DFT results

r2SCAN predicts that an O atom (of a hydroxyl; neighbours Zn at 2.02 Å (which has 4 O), Zn at 2.12 Å (4 O), In at 2.15 Å (5 O); H at 0.978 Å; 0.98 Å from the defect) at interstitial H (charge +1; as a hydroxyl; nearest metals Zn at 2.3 Å, Zn at 2.4 Å, In at 2.6 Å, Zn at 2.7 Å and Ga at 2.9 Å) in low-density non-crystalline InGaZnO4 (mass density 4.75 g/cm³) (remark: not checked against measurements; a learned potential made the glass; without the cell's charged background, about 0.2 eV higher per unit of positive charge; with the core hole its sign may differ) has an initial-state O 1s binding energy relative to the average for oxygen in the defect-free film of 1.17 eV and an initial-state O 1s core-level binding energy shift relative to the same atom in the defect-free structure of 1.92 eV. r2SCAN gives an O atom (bonded to 2 In and 1 Zn; 3.31 Å from the defect) at interstitial H (charge -1; as a hydroxyl; nearest metals Ga at 2.4 Å, In at 2.6 Å, In at 2.7 Å, Zn at 3.3 Å and In at 3.6 Å) in a-InGaZnO (In:Ga:Zn = 3:1:2) (remark: not checked against measurements; a learned potential made the glass; it may ionize in a larger cell; metals trap two of the electrons, and in HSE06 such forms are almost never as stable as charge +1; without the cell's charged background, about 0.2 eV higher per unit of positive charge; with the core hole its sign may differ) an initial-state O 1s binding energy relative to the average for oxygen in the defect-free film of -0.76 eV and an initial-state O 1s core-level binding energy shift relative to the same atom in the defect-free structure of -0.05 eV.